| crystal | case | theory | remark | length of the shortest iridium–iridium bond [Å] | largest bonded Ir–Ir distance [Å] | Ir–C bond length to the adsorbate [Å] |
|---|---|---|---|---|---|---|
| p(2×2)-O/Ir(111) (0.25 ML, fcc hollow) | surface Ir atom (bonded to 9 Ir, and to C of the adsorbate; 1.2 Å below the adsorbate-free surface's top heavy atom) beside intact adsorbed hexafluoroacetylacetone (enol), coverage = 0.98/nm2 | r2SCAN+rVV10 | a bond of the surface opens | 2.67 | 2.78 | 2.15 |